compound  symmetry  functional  volume [Å³/atom]
CsBiMgF6  Imma  DFT-r2SCAN  18.3
cesium hexabromoselenate (Cs2SeBr6)  Fm-3m  r2SCAN+rVV10  33.8
Ni(NH3)6(I3)2  C2/c  r2SCAN+U+rVV10  15.4
Hf6IrAs2  P-62m  DFT-r2SCAN  19.3
Li3Y2PuS6  C2/m  DFT-r2SCAN  20.8
Ca2CuGa3  Pmm2  DFT-r2SCAN  21.0
ScMgRhPt  F-43m  DFT-r2SCAN  16.0
SrCrNiAs2  I-4m2  DFT-r2SCAN  19.6
YAgAs2  P4/nmm  DFT-r2SCAN  20.5
Mn(PO4)F  P21/c  r2SCAN+U  11.5
C24H20AlCl4P  I-4  r2SCAN+rVV10  11.3
Zr6FeAs2  P-62m  DFT-r2SCAN  19.6
HfZrAu  P4/mmm  DFT-r2SCAN  20.7
Cs2CoAt4  P21/m  r2SCAN+rVV10  47.6
LiMn2P3O10  P21/m  r2SCAN+U  11.5
Y2Au6Ga  P-3m1  DFT-r2SCAN  20.1